Q: What does r2SCAN on HSE06 geometries give for As on Ga's site in wurtzite GaN (space group P63mc) (charge +1, spin 1/2, about C3v symmetry, nucleus: N with 1 As at 1.91 Å and 3 Ga at 1.99 to 2.01 Å, 3.36 Å from the atom with the most spin, mean of 3 alike) (remark: this charge is never the stable one; in a test radical the isotropic part was over 25% off the all-electron value)?
A: The isotropic ¹⁴N hyperfine coupling a is 51.4 MHz and the axial ¹⁴N hyperfine coupling b (A∥ = a + 2b) is 5.25 MHz.

Task: estimate the HSE06 hybrid DFT result for a Ge_{N} center in AlN (charge 0, spin 1/2, about C1 symmetry, nucleus: N with 4 Al at 1.87 to 1.89 Å, 3.13 Å from the atom with the most spin, mean of 2 alike).
Answer: isotropic ¹⁴N hyperfine coupling a 5.42 MHz, axial ¹⁴N hyperfine coupling b (A∥ = a + 2b) 1.51 MHz, quadrupole coupling eQVzz/h of ¹⁴N -0.57 MHz, field-gradient asymmetry η 0.74, net spin on the atom (in its Voronoi cell) 0.029 electrons and net s spin on the atom (in its PAW sphere) 0.002 electrons

Q: What does HSE06 hybrid DFT give for the V_{N}–Ge_{Si} complex in beta-Si3N4 (charge 0, spin 1/2, on the N site with 3 Si at a mean 1.73 Å, about Cs symmetry, nucleus: N with 3 Si at 1.73 to 1.75 Å, 3.69 Å from the atom with the most spin, mean of 2 alike)?
A: The isotropic ¹⁴N hyperfine coupling a is 8.28 MHz, the axial ¹⁴N hyperfine coupling b (A∥ = a + 2b) is 0.90 MHz, the quadrupole coupling eQVzz/h of ¹⁴N is -2.35 MHz, the field-gradient asymmetry η is 0.25, the net spin on the atom (in its Voronoi cell) is 0.017 electrons and the net s spin on the atom (in its PAW sphere) is 0.003 electrons.

Task: estimate the HSE06 hybrid DFT result for the H_{i}–N_{O} complex in Si2N2O (space group Cmc2_1) (charge +1, spin 1/2, about Cs symmetry, nucleus: N with 1 H at 1.03 Å and 2 Si at 1.78 Å, part of the defect and with the most spin).
Answer: isotropic ¹⁴N hyperfine coupling a 23.3 MHz, axial ¹⁴N hyperfine coupling b (A∥ = a + 2b) 32.5 MHz, quadrupole coupling eQVzz/h of ¹⁴N -2.19 MHz, field-gradient asymmetry η 0.82, net spin on the atom (in its Voronoi cell) 0.603 electrons and net s spin on the atom (in its PAW sphere) 0.017 electrons

Q: What does PBEsol on HSE06 geometries give for a B_{i} center in c-BN (charge +2, spin 1/2, about C3v symmetry, nucleus: N with 4 B at 1.50 to 1.59 Å, 2.49 Å from the atom with the most spin, mean of 3 alike) (remark: this charge is never the stable one)?
A: The isotropic ¹⁴N hyperfine coupling a is 8.80 MHz, the axial ¹⁴N hyperfine coupling b (A∥ = a + 2b) is 1.25 MHz, the quadrupole coupling eQVzz/h of ¹⁴N is 0.41 MHz and the net spin on the atom (in its Voronoi cell) is 0.023 electrons.